First-principles data

optB88-vdW predicts that niobium (Fddd, No. 70) (at a pressure of 3 GPa) has a theoretical energy band gap of 0.00 eV. When Nb (phase not stated) at ambient pressure is measured, the band gap is 0 eV (a metal, no gap).
HISS gives zirconium disulfide (R-3m, No. 166) a theoretical energy band gap of 1.88 eV. In the lab, ZrS2 (phase not stated) shows a band gap of 1.68 eV (indirect).
TASK gives In2BP3 (I-4m2) a theoretical energy band gap of 0.84 eV.
HSE06+D3(BJ) gives ordered SnS₀.₂₅Se₁.₇₅ (P3m1, No. 156) a theoretical energy band gap of 1.31 eV.
BLYP predicts that Hf₃Ti₂In (Cmmm, No. 65) (at a pressure of 3 GPa) has a theoretical energy band gap of 0.00 eV.
HSE predicts that ordered Mg₀.₂Cd₀.₈S₀.₄Se₀.₆ (Imm2, No. 44) (+3% equibiaxial strain in (001), other strain components zero) has a theoretical energy band gap of 1.84 eV.
SG4 gives LiInSeTe (R3m, No. 160) a theoretical energy band gap of 1.03 eV.
HSE predicts that MgAgAlTe3 (Cm) has a theoretical energy band gap of 1.59 eV.
r²SCAN predicts that CsCu2BiCl6 (R-3) (-2% uniaxial strain along [0001]) has a theoretical energy band gap of 2.28 eV.
MVS predicts that ScTiP₂ (I4₁/amd, No. 141) has a theoretical energy band gap of 0.00 eV.
HSE predicts that La₃MnN (P4/mmm, No. 123) has a theoretical energy band gap of 0.00 eV.
DD-RSH-CAM+SOC predicts that Na₂Li₂BaP₂ (R-3m, No. 166) has a theoretical energy band gap of 1.76 eV.
HSE predicts that Zr₂VRe (R-3m, No. 166) has a theoretical energy band gap of 0.00 eV.
HSE predicts that K₂PdO₂ (Cmc2₁, No. 36) has a theoretical energy band gap of 3.34 eV.
HSE predicts that ordered LiGe₀.₅Si₀.₅S₂ (Fmm2, No. 42) has a theoretical energy band gap of 2.18 eV.
DFT-LDA predicts that V₃W₅ (Im-3m, No. 229) (keeping the Nb₃W₅ lattice) has a theoretical energy band gap of 0.00 eV.